Ta<sub>4</sub>Nb<sub>3</sub>W (space group P4/mmm), -1.6% [100] uniaxial strain by r²SCAN-L → density of states N(E) averaged over approximately E<sub>F</sub> ± 0.2 eV 1.297 states/eV per atom